Computed values

1. stannite-type InZn2CuSe4: DD-r2SCANH with spin-orbit coupling smallest vertical gap relative to the band gap Eg, both from DD-r2SCANH 0.00 eV
2. warwickite-type MgScO4B: DD-r2SCANH smallest vertical gap relative to the band gap Eg, both from DD-r2SCANH 0.00 eV
3. Mg2HgCdTe4 (I-42m): DD-r2SCANH with spin-orbit coupling smallest vertical gap relative to the band gap Eg, both from DD-r2SCANH 0.00 eV
4. calciotantite (Ta4CaO11): DD-r2SCANH with spin-orbit coupling smallest vertical gap relative to the band gap Eg, both from DD-r2SCANH 0.16 eV
5. Pd3K2S4 (Fddd): DD-r2SCANH with spin-orbit coupling smallest vertical gap relative to the band gap Eg, both from DD-r2SCANH 0.05 eV
6. delafossite copper tantalum nitride (R-3m): DD-r2SCANH with spin-orbit coupling smallest vertical gap relative to the band gap Eg, both from DD-r2SCANH 0.26 eV
7. Sm2Ti2O7 (samarium dititanate) (Fd-3m): DD-r2SCANH (remark: 4f levels left out) smallest vertical gap relative to the band gap Eg, both from DD-r2SCANH 0.00 eV
8. HgLiCsTe2 (I-4m2): DD-r2SCANH with spin-orbit coupling smallest vertical gap relative to the band gap Eg, both from DD-r2SCANH 0.00 eV
9. GaAlN2 (P3m1): DD-r2SCANH with spin-orbit coupling smallest vertical gap relative to the band gap Eg, both from DD-r2SCANH 0.00 eV
10. CaAl2O4 (Cmcm): DD-r2SCANH smallest vertical gap relative to the band gap Eg, both from DD-r2SCANH 0.00 eV
11. CaBr4 (P-1): DD-r2SCANH with spin-orbit coupling smallest vertical gap relative to the band gap Eg, both from DD-r2SCANH 0.02 eV
12. Bi3TiNbO9 (bismuth titanium niobate) (P21): DD-r2SCANH with spin-orbit coupling smallest vertical gap relative to the band gap Eg, both from DD-r2SCANH 0.20 eV
13. Zn2SiS4 (I-42m): DD-r2SCANH with spin-orbit coupling smallest vertical gap relative to the band gap Eg, both from DD-r2SCANH 0.25 eV
14. calcite-type indium orthoborate: DD-r2SCANH with spin-orbit coupling smallest vertical gap relative to the band gap Eg, both from DD-r2SCANH 0.50 eV
15. berndtite (tin(IV) sulfide) (P-3m1): DD-r2SCANH with spin-orbit coupling smallest vertical gap relative to the band gap Eg, both from DD-r2SCANH 0.45 eV
16. ordered In0.5Ga1.5O3 (Cm): DD-r2SCANH with spin-orbit coupling smallest vertical gap relative to the band gap Eg, both from DD-r2SCANH 0.28 eV